First-principles data

formula, space group, method, volume [Å³/atom]
Ir2PtNiAl4, Pm, PET-OMat-S (machine-learned potential), 13.9